Simulation summary

crystal, space group, theory, electron effective mass [m0]
tetragonal TlNa₂AsO₄, "I4̄2m, #121", MS1, 0.71